{"formula": "TiTaNbN3", "sg": "C2/c", "xc": "PET-MAD-S 1.6 (machine-learned potential)", "ω_max(Γ) of the simulation cell [cm^-1]": 583.7, "energy relative to the ordered Imm2 structure [meV per atom]": -2.767}
{"formula": "intermetallic LiPdGa2", "sg": "Pm-3m, no. 221", "xc": "SevenNet-l3i5 (machine-learned potential)", "ω_max(Γ) of the simulation cell [cm^-1]": 352.1, "energy relative to the ordered Fm-3m structure [meV per atom]": 37.35}
{"formula": "PbTiO3", "sg": "I4/mcm", "xc": "DFT-PBE", "ω_max(Γ) of the simulation cell [cm^-1]": 759.5}
{"formula": "yttrium niobium oxide YNbO4", "sg": "Pnna, no. 52", "case": "in the BiNbO4 lattice", "xc": "MACE-MPA-0 (machine-learned potential)", "ω_max(Γ) of the simulation cell [cm^-1]": 793.8}
{"formula": "Mg4SSeTe2", "sg": "Imm2", "xc": "PET-OMAD-S (machine-learned potential)", "ω_max(Γ) of the simulation cell [cm^-1]": 297.4, "energy relative to the ordered P4/mmm structure [meV per atom]": -20.45}
{"formula": "copper tantalum oxide CuTaO3", "sg": "R-3c, no. 167", "xc": "DFT-PBEsol", "ω_max(Γ) of the simulation cell [cm^-1]": 831.4}
{"formula": "PdFe", "sg": "R-3m", "xc": "SevenNet-l3i5 (machine-learned potential)", "remark": "not the ground state", "ω_max(Γ) of the simulation cell [cm^-1]": 537.8}
{"formula": "cesium rubidium tin iodide CsRbSnI6", "sg": "P42/mmc, no. 131", "xc": "MACE-MPA-0 (machine-learned potential)", "ω_max(Γ) of the simulation cell [cm^-1]": 148.6}
{"formula": "zinc oxide ZnO", "case": "two-dimensional (2D) nanosheet", "xc": "DFT-PBEsol", "ω_max(Γ) of the simulation cell [cm^-1]": 568.5}
{"formula": "CaCdO2", "sg": "P4/mmm", "xc": "DFT (LDA)", "ω_max(Γ) of the simulation cell [cm^-1]": 422.7}
{"formula": "ordered Na0.5Li0.5Se", "sg": "P3m1, no. 156", "xc": "DFT-PBEsol", "ω_max(Γ) of the simulation cell [cm^-1]": 259.1, "energy relative to the ordered P63/mmc structure [meV per atom]": -2.659}
{"formula": "SeO2", "sg": "P41212", "xc": "SevenNet-l3i5 (machine-learned potential)", "ω_max(Γ) of the simulation cell [cm^-1]": 885.7}
{"formula": "sodium cobalt oxide NaCoO2", "sg": "C2/m, no. 12", "case": "in the NaFeO2 lattice", "xc": "MACE-MPA-0 (machine-learned potential)", "ω_max(Γ) of the simulation cell [cm^-1]": 365.5}
{"formula": "rhombohedral Bi", "xc": "DFT-PBE", "ω_max(Γ) of the simulation cell [cm^-1]": 101.3}
{"formula": "LiNiO2", "sg": "Fd-3m", "xc": "PET-OMat-S (machine-learned potential)", "ω_max(Γ) of the simulation cell [cm^-1]": 515.1, "energy relative to the ordered R-3m structure [meV per atom]": -0.155}
{"formula": "sodium iron bromide NaFeBr4", "sg": "P4/mmm, no. 123", "xc": "SevenNet-l3i5 (machine-learned potential)", "ω_max(Γ) of the simulation cell [cm^-1]": 215.4}
{"formula": "PbMgCdSn2S5", "sg": "Amm2", "xc": "PET-MAD-S 1.6 (machine-learned potential)", "ω_max(Γ) of the simulation cell [cm^-1]": 338.1, "E − E(I4mm order, 40% unlike pairs) [meV per atom]": 0.269}
{"formula": "perovskite KZnF3", "sg": "Pm-3m", "xc": "DFT-PBEsol", "ω_max(Γ) of the simulation cell [cm^-1]": 523.7}
{"formula": "magnesium aluminum zirconium oxide MgAl2ZrO6", "sg": "Pmma, no. 51", "case": "Pmma ordered phase, 67% dissimilar pairs", "xc": "MACE-MPA-0 (machine-learned potential)", "ω_max(Γ) of the simulation cell [cm^-1]": 745.2, "energy relative to the ordered Imm2 structure [meV per atom]": 14.18}
{"formula": "manganese telluride MnTe", "sg": "R-3m, no. 166", "xc": "DFT-PBE", "ω_max(Γ) of the simulation cell [cm^-1]": 153.2, "maximum site-projected spin moment [μ_B]": 4.166, "experiment": "MnTe (NiAs type, P63/mmc): ordered moment 5 μB (for Mn)"}
{"formula": "ordered W0.5Mo0.5O3", "sg": "Cmcm, no. 63", "case": "Cmcm ordered phase, 100% dissimilar pairs", "xc": "PET-OMat-S (machine-learned potential)", "ω_max(Γ) of the simulation cell [cm^-1]": 989.1}
{"formula": "Rb2SnCl6", "sg": "P4/mnc", "xc": "MACE-MPA-0 (machine-learned potential)", "ω_max(Γ) of the simulation cell [cm^-1]": 288.3}
{"formula": "cadmium oxide CdO", "sg": "Fm-3m, no. 225", "xc": "DFT-PBE", "ω_max(Γ) of the simulation cell [cm^-1]": 414.1}
{"formula": "ordered LiTa0.5Nb0.5O3", "sg": "C2/c, no. 15", "xc": "MACE-MPA-0 (machine-learned potential)", "ω_max(Γ) of the simulation cell [cm^-1]": 726.0, "energy relative to the ordered C2 structure [meV per atom]": 0.001}